Simulation summary

Q: What does DFT-r2SCAN give for hexagonal NaSnP (space group No. 186)?
A: The polycrystalline shear modulus in the Voigt-Reuss-Hill approximation is 21.91 GPa, the E$_{Hill}$ is 54.23 GPa, the single-crystal elastic constant C11 is 88.00 GPa, the single-crystal elastic constant C12 is 20.05 GPa and the single-crystal elastic constant C13 is 15.80 GPa.